Compound  Symmetry  Functional  Energy of mixing from Ge2ZnO2Cl2 and Ge2ZnO2Br2 in the C2/m structure [meV/atom]
Ge4Zn2O4BrCl3  P1  rev-vdW-DF2  1.118